DFT results

Calculations on tetragonal LaRhAs [I4_1md] (r2SCAN structure) with HSE06 yield a ballistic conductance per area (across the (001) plane) of 0.234 ×10¹⁵ S/m², a ballistic conductance per area (across the (100) plane) of 0.329 ×10¹⁵ S/m², a ballistic conductance per area (across the (110) plane) of 0.396 ×10¹⁵ S/m², a ballistic conductance per area (across the (101) plane) of 0.335 ×10¹⁵ S/m² and a ballistic conductance per area (across the (111) plane) of 0.395 ×10¹⁵ S/m².

Calculations on cubic LiIrGa2 [Fm-3m] (r2SCAN structure) with r2SCAN + SOC yield a ballistic conductance per area (across the (001) plane) of 0.860 ×10¹⁵ S/m², a ballistic conductance per area (across the (110) plane) of 0.859 ×10¹⁵ S/m² and a ballistic conductance per area (across the (111) plane) of 0.871 ×10¹⁵ S/m².

With r2SCAN, we obtain for orthorhombic La4C2Cl5 [Immm] (r2SCAN structure, axes a < b < c) (remark: without dispersion, so weakly bound layers or chains may lie too far apart) a ballistic conductance per area (across the (001) plane) of 0.0105 ×10¹⁵ S/m², a ballistic conductance per area (across the (100) plane) of 0.213 ×10¹⁵ S/m², a ballistic conductance per area (across the (010) plane) of 0.0631 ×10¹⁵ S/m², a ballistic conductance per area (across the (110) plane) of 0.191 ×10¹⁵ S/m², a ballistic conductance per area (across the (101) plane) of 0.208 ×10¹⁵ S/m² and a ballistic conductance per area (across the (011) plane) of 0.0576 ×10¹⁵ S/m².

Calculations on tetragonal LaRuSi [P4/nmm] (r2SCAN structure) with LAK yield a ballistic conductance per area (across the (001) plane) of 0.519 ×10¹⁵ S/m², a ballistic conductance per area (across the (100) plane) of 0.424 ×10¹⁵ S/m², a ballistic conductance per area (across the (110) plane) of 0.435 ×10¹⁵ S/m², a ballistic conductance per area (across the (101) plane) of 0.488 ×10¹⁵ S/m² and a ballistic conductance per area (across the (111) plane) of 0.466 ×10¹⁵ S/m².

With HSE06, we obtain for half-Heusler MgNiSb [F-43m] (r2SCAN structure) a ballistic conductance per area (across the (001) plane) of 0.711 ×10¹⁵ S/m², a ballistic conductance per area (across the (110) plane) of 0.699 ×10¹⁵ S/m² and a ballistic conductance per area (across the (111) plane) of 0.741 ×10¹⁵ S/m².

With r2SCAN, we obtain for CrB-type NbB [Cmcm] (r2SCAN structure, axes c < a < b) a ballistic conductance per area (across the (111) plane) of 0.506 ×10¹⁵ S/m².

Calculations on ScPtGa [Pnma] (r2SCAN structure, axes b < a < c) with r2SCAN + SOC yield a ballistic conductance per area (across the (111) plane) of 0.537 ×10¹⁵ S/m².

Calculations on MnP-type NiSi (r2SCAN structure, axes b < a < c) with r2SCAN yield a ballistic conductance per area (across the (111) plane) of 0.612 ×10¹⁵ S/m².

Calculations on orthorhombic SrNbO3 (r2SCAN structure, axes a < c < b) with r2SCAN yield a ballistic conductance per area (across the (111) plane) of 0.499 ×10¹⁵ S/m².

With r2SCAN + SOC, we obtain for L21 LuCu2In (remark: not checked against measurements) a ballistic conductance per area (across the (001) plane) of 0.525 ×10¹⁵ S/m², a ballistic conductance per area (across the (110) plane) of 0.534 ×10¹⁵ S/m², a ballistic conductance per area (across the (111) plane) of 0.570 ×10¹⁵ S/m² and a ballistic conductance per area (mean over all planes) of 0.544 ×10¹⁵ S/m².

With HSE06, we obtain for orthorhombic LaNi5P3 [Cmcm] (r2SCAN structure, axes a < c < b) a ballistic conductance per area (across the (001) plane) of 0.359 ×10¹⁵ S/m², a ballistic conductance per area (across the (100) plane) of 0.459 ×10¹⁵ S/m², a ballistic conductance per area (across the (010) plane) of 0.378 ×10¹⁵ S/m², a ballistic conductance per area (across the (110) plane) of 0.456 ×10¹⁵ S/m², a ballistic conductance per area (across the (101) plane) of 0.461 ×10¹⁵ S/m² and a ballistic conductance per area (across the (011) plane) of 0.393 ×10¹⁵ S/m².

Calculations on Ba7Al4Ge9 [Fmm2] (r2SCAN structure, axes c < a < b) with r2SCAN + SOC yield a ballistic conductance per area (across the (001) plane) of 0.179 ×10¹⁵ S/m², a ballistic conductance per area (across the (100) plane) of 0.0723 ×10¹⁵ S/m², a ballistic conductance per area (across the (010) plane) of 0.0803 ×10¹⁵ S/m², a ballistic conductance per area (across the (110) plane) of 0.0771 ×10¹⁵ S/m², a ballistic conductance per area (across the (101) plane) of 0.148 ×10¹⁵ S/m² and a ballistic conductance per area (across the (011) plane) of 0.172 ×10¹⁵ S/m².